We ran PBEsol+D3(BJ) on a neutral vacant Cl site (Va_Cl) in rock-salt LiCl (supercell of 32 atoms, under lithium-rich conditions) (remark: doubtful: it includes the strain energy of another functional's geometry) and found that its defect formation energy is 1.02 eV.

When the (110) surface of FePtNi2 (Pmmm) (6.3 Å film) is calculated with PBEsol, the density of states within about 0.2 eV of the Fermi level is 1.025 states/eV per atom, the spin polarisation near the Fermi level is -73.03 % and the largest spin moment on one atom is 2.997 μB.

When a neutral Zr interstitial (Zr_i) in rock-salt ZrAs (supercell of 32 atoms, under zirconium-rich conditions) is calculated with LDA, the defect formation energy is 5.77 eV.

We ran PBEsol on the (110) face of CuSn4 (Ccce) (thickness t = 11.3 Å) and found that its work function is 4.08 eV.

When the (11-20) face of ordered Zr0.5Ti0.5N (P-6m2) (thickness t = 9.1 Å) is calculated with PW91, the work function is 3.63 eV.

We ran PBEsol on a neutral Cd-on-Zn antisite (site 2 of 3) in CdZn3O4 (P3m1) (32-atom cell) and found that its mean outward shift of the defect site's first shell of neighbours is 0.169 Å and its largest shift of a host atom is 0.201 Å.

When substitutional N on the S site (N_S) (next to 2 Pt and 1 Ta) in TaPt3S2Se6 (Pm) (1/6 substitution) is calculated with PBE+D3(BJ), the density of states within about 0.4 eV of the Fermi level is 0.259 states/eV per atom.

When ordered Mg0.5Zn0.5Ga2O4 (F-43m) is calculated with GFN1-xTB (tight binding), the volume is 11.3 Å³/atom.

We ran PBEsol on TaNbVC3 (P-6) and found that its volume is 10.9 Å³/atom.

When the (110) face of ordered PbS0.5Se0.5 (P2/m) (thickness t = 7.4 Å) is calculated with LDA (remark: doubtful: it includes the strain energy of another functional's geometry), the surface energy is 0.64 J/m2.

We ran r2SCAN on Nb3Ti5Si8 (Cmmm) and found that its density of states within about 0.4 eV of the Fermi level is 0.544 states/eV per atom.

We ran LDA on the (100) surface of GaAl4As5 (Imm2) (8.0 Å film) and found that its computed smallest direct gap is 1.065 eV.

When the (100) face of ordered Si1.5Ge0.5C (I-4m2) (thickness t = 6.6 Å) is calculated with PBE, the work function is 4.41 eV.

We ran r2SCAN on substitutional Bi on the Hg site (Bi_Hg) in ordered Cd0.25Hg0.25Zn0.5Se0.5S0.5 (Pm) (1/4 substitution) (remark: doubtful) and found that its substitution energy is 1.34 eV.

We ran PBE on the (010) face of TaWMo (Fmm2) (thickness t = 11.5 Å) and found that its work function is 4.66 eV.

We ran rev-vdW-DF2 on ordered SnS0.5Se1.5 (Pc) and found that its computed smallest direct gap is 0.664 eV.

We ran LDA on a 2D sheet of Sn2CuO3 (P4/nmm) (1-layer-thick film) and found that its density of states within about 0.2 eV of the Fermi level is 0.198 states/eV per atom.

We ran PBE on InScO3 (R3c) and found that its computed band gap is 2.72 eV.

We ran GFN1-xTB (tight binding) on a 2D sheet of MoSeS and found that its computed band gap is 1.29 eV.

When the (001) face of SnF2 (P4_12_12) (thickness t = 8.5 Å) is calculated with LDA, the electron affinity is 1.99 eV.

We ran PBEsol on LiFe2ZnAs2 (Pmma) and found that its lattice constant a is 5.433 Å, its lattice constant b is 5.432 Å, its lattice constant c is 5.670 Å, its density is 6.626 g/cm³, its mean distance to the nearest neighbour is 2.400 Å and its shortest distance between two atoms is 2.329 Å.

When the (010) face of W2MoGe2Si4 (C2/m) (thickness t = 4.6 Å) is calculated with PBEsol, the surface energy is 2.20 J/m2.

We ran PBE on the (100) surface of Ni2CuSn (Ama2) (8.6 Å film) and found that its work function is 4.64 eV.

We ran r²SCANh on Hf3Si3N8 (P-6) and found that its computed band gap is 3.39 eV.

When a neutral vacant Ba site (Va_Ba) in Ba2CoWO6 (Fm-3m) (supercell size: 30 atoms) is calculated with PBEsol (remark: doubtful), the density of states within about 0.4 eV of the Fermi level is 0.380 states/eV per atom and the spin polarisation near the Fermi level is -74.24 %.

We ran PBE+D3(BJ) on the (10-10) surface of hexagonal InGaO3 (P63/mmc) (5.8 Å film) and found that its ionization energy is 6.20 eV.

We ran r2SCAN on ordered Si0.5Ge0.5 (P-6m2) and found that its lattice constant a is 3.907 Å, its lattice constant c is 6.454 Å, its density is 3.921 g/cm³, its mean distance to the nearest neighbour is 2.382 Å and its mean distance from Ge to its 4 nearest neighbours is 2.414 Å.

When the (11-20) surface of KSbO3 (R-3) (11.0 Å film) is calculated with PBEsol (remark: doubtful: it includes the strain energy of another functional's geometry), the surface energy is 0.71 J/m2.

We ran PBE on the (11-20) surface of Pb5S4Se (R-3m) (4.2 Å film) and found that its computed band gap is 1.67 eV.

When PbSi5GeC5 (Cm) is calculated with PET-MAD-S 1.6 (machine-learned potential), the shear modulus (Hill average) is 105.8 GPa, the Young's modulus (Hill average) is 258.1 GPa, the highest zone-centre vibration of the computed cell is 806.0 cm⁻¹, the energy of mixing from PbSi5Ge6 and PbSi5C6 in the Cm structure is 283.4 meV/atom, the Poisson's ratio (Hill average) is 0.220 and the longitudinal speed of sound in a polycrystal is 7.607 km/s.

When the (100) face of CsCNS (Pnma) (thickness t = 12.3 Å) is calculated with PBEsol, the ionization energy is 5.56 eV.

We ran PBEsol on the (11-20) surface of Cd2PCl (R3m) (6.5 Å film) and found that its mean distance to the nearest neighbour is 2.446 Å, its distance between the film's outermost nuclei is 4.866 Å and its shortest distance between two atoms is 2.396 Å.